First-principles data

r2SCAN gives the (10-10) surface of SrMg2Au4Al (space group R-3m) (3.9 Å film) a mean distance to the nearest neighbour of 2.668 Å, a distance between the film's outermost nuclei of 4.047 Å and a shortest distance between two atoms of 2.532 Å. HSE06 gives the (11-20) surface of CsSnSb (space group P63mc) (4.5 Å film) a mean distance to the nearest neighbour of 3.120 Å, a distance between the film's outermost nuclei of 3.471 Å and a shortest distance between two atoms of 2.783 Å. PBEsol predicts that ordered In0.75Ga0.25As0.5Sb0.5 (space group Fmm2) has a mean distance to the nearest neighbour of 2.597 Å, a lattice constant a of 8.748 Å, a lattice constant b of 8.794 Å, a lattice constant c of 12.40 Å, a mean distance from Ga to its 4 nearest neighbours of 2.567 Å and a mean distance from In to its 4 nearest neighbours of 2.729 Å. PBEsol gives a film with its surfaces parallel to the (110) planes of Cu2RhMg3 (≈9 Å thick, Mg → In substitution at the outermost Mg sites) a mean distance to the nearest neighbour of 2.663 Å, a height between the outermost atoms of 7.052 Å and a distance from a replaced site to the nearest atom of the rest of the film of 2.674 Å. r2SCAN predicts that the (100) surface of LaCN2F (space group Cmcm) (3.8 Å film) has a mean distance to the nearest neighbour of 1.674 Å, a distance between the film's outermost nuclei of 2.587 Å and a shortest distance between two atoms of 1.228 Å. PBEsol gives a film with its surfaces parallel to the (001) planes of GaHg2CsSe4 (roughly 9 angstroms thick, using the ordered phase's crystallographic axes, outermost mercury atoms replaced by cadmium) a mean distance to the nearest neighbour of 2.583 Å, a height between the outermost atoms of 7.361 Å and a distance from a replaced site to the nearest atom of the rest of the film of 2.456 Å. r2SCAN gives the (100) facet of Ga2Au3Y (space group C2/m) (7.6 Å slab) a mean distance to the nearest neighbour of 2.620 Å, a distance between the film's outermost nuclei of 6.638 Å and a shortest distance between two atoms of 2.522 Å. r2SCAN predicts that the (001) facet of Sn2BaO3 (space group Imma) (10.3 Å slab) has a mean distance to the nearest neighbour of 2.161 Å, a distance between the film's outermost nuclei of 8.460 Å and a shortest distance between two atoms of 2.011 Å. HSE06 predicts that the (11-20) facet of CrCdTlCl6 (space group P312) (6.5 Å slab) has a mean distance to the nearest neighbour of 2.394 Å, a distance between the film's outermost nuclei of 6.189 Å and a shortest distance between two atoms of 2.230 Å. r²SCAN+D3(BJ) predicts that a sheet of HfSbS4 (space group C2/m) (2 layers) has a mean distance to the nearest neighbour of 2.561 Å, a height between the outermost atoms of 8.851 Å and a mean spacing of the layers of 5.917 Å. PBEsol gives a (10-11) film of Ta6Al7 (about 13 Å thick, with Ge for the outermost Al) a mean distance to the nearest neighbour of 2.626 Å, a height between the outermost atoms of 12.63 Å and a distance from a replaced site to the nearest atom of the rest of the film of 2.712 Å. r2SCAN gives the (100) facet of BiNi2LaAs (space group P4/nmm) (8.8 Å slab) a mean distance to the nearest neighbour of 2.569 Å, a distance between the film's outermost nuclei of 7.498 Å and a shortest distance between two atoms of 2.313 Å. r²SCAN+D3(BJ) gives a sheet of NbMo2SSe5 (space group Cm) (2 layers) a mean distance to the nearest neighbour of 2.493 Å, a height between the outermost atoms of 9.712 Å and a mean spacing of the layers of 6.337 Å. r²SCAN+D3(BJ) predicts that an atomically thin sheet of PtHf3S4Te4 (space group P2/m) (1-layer-thick film) has a mean distance to the nearest neighbour of 2.627 Å, a height between the outermost atoms of 3.653 Å, a lattice constant a of 3.761 Å and a lattice constant b of 12.83 Å. r2SCAN predicts that the (010) facet of AlIrLa (space group Pnma) (6.4 Å slab) has a mean distance to the nearest neighbour of 2.644 Å, a distance between the film's outermost nuclei of 4.282 Å and a shortest distance between two atoms of 2.528 Å. r2SCAN gives the (11-20) facet of AgPdV2S4 (space group P-3m1) (4.7 Å slab) a mean distance to the nearest neighbour of 2.287 Å, a distance between the film's outermost nuclei of 3.620 Å and a shortest distance between two atoms of 2.239 Å. r2SCAN predicts that the (11-20) surface of Y2SiSe (space group R-3m) (6.1 Å film) has a mean distance to the nearest neighbour of 2.843 Å, a distance between the film's outermost nuclei of 4.378 Å and a shortest distance between two atoms of 2.765 Å. r2SCAN predicts that the (100) facet of ordered Ga0.8Al0.2P0.2Sb0.8 (space group Imm2) (6.4 Å slab) has a mean distance to the nearest neighbour of 2.562 Å, a distance between the film's outermost nuclei of 4.870 Å and a shortest distance between two atoms of 2.353 Å. r2SCAN gives the (110) facet of Pd2Sc3Mg (space group P4/mmm) (9.5 Å slab) a mean distance to the nearest neighbour of 2.774 Å, a distance between the film's outermost nuclei of 7.304 Å and a shortest distance between two atoms of 2.614 Å. r2SCAN gives the (10-10) facet of SnPd2Sc (space group P6_3/mmc) (7.7 Å slab) a mean distance to the nearest neighbour of 2.652 Å, a distance between the film's outermost nuclei of 6.142 Å and a shortest distance between two atoms of 2.611 Å. PBEsol predicts that a film with its surfaces parallel to the (100) planes of RhRuTaGe (≈8 Å thick, Rh → Co substitution at the outermost Rh sites) has a mean distance to the nearest neighbour of 2.530 Å, a height between the outermost atoms of 6.276 Å and a distance from a replaced site to the nearest atom of the rest of the film of 2.455 Å. r2SCAN predicts that the (110) facet of Pt2MoSiGe2 (space group Pmc2_1) (9.9 Å slab) has a mean distance to the nearest neighbour of 2.448 Å, a distance between the film's outermost nuclei of 9.490 Å and a shortest distance between two atoms of 2.382 Å. HSE06 predicts that the (010) surface of BaN3Cl (space group P21/m) (6.7 Å film) has a mean distance to the nearest neighbour of 1.862 Å, a distance between the film's outermost nuclei of 5.457 Å and a shortest distance between two atoms of 1.154 Å. HSE06 gives the (100) surface of CsAlTe2 (space group I4/mcm) (13.4 Å film) a mean distance to the nearest neighbour of 2.884 Å, a distance between the film's outermost nuclei of 11.97 Å and a shortest distance between two atoms of 2.642 Å.